Q: What does r2SCAN give for TaNb5P6 (Amm2)?
A: The density is 7.209 g/cm^3, the mean nearest-neighbour distance is 2.539 Å, the a-axis lattice constant is 6.643 Å, the lattice parameter b is 3.329 Å, the length of lattice vector c is 17.32 Å and the average nearest-neighbor distance at the 6-coordinate P site is 2.541 Å.

Task: estimate the r2SCAN result for ZnRhF₆ (P3̄, No. 147).
Answer: density 4.880 g/cm^3, mean nearest-neighbour distance 1.921 Å, a-axis lattice constant 4.972 Å and length of lattice vector c 13.46 Å

Q: What does r2SCAN give for LuPt₂Ni (P4/mmm, No. 123)?
A: The density is 16.42 g/cm^3, the mean nearest-neighbour distance is 2.808 Å, the a-axis lattice constant is 4.001 Å, the length of lattice vector c is 3.940 Å and the average nearest-neighbor distance at the 12-coordinate Lu site is 2.815 Å.

Q: What does r2SCAN+D3(BJ) give for C₁₂H₁₂F₄CuN₂ (P1̄, No. 2)?
A: The density is 1.918 g/cm^3, the mean nearest-neighbour distance is 1.203 Å, the a-axis lattice constant is 6.374 Å, the lattice parameter b is 7.087 Å, the length of lattice vector c is 7.134 Å and the average nearest-neighbor distance at the 3-coordinate F site is 1.934 Å.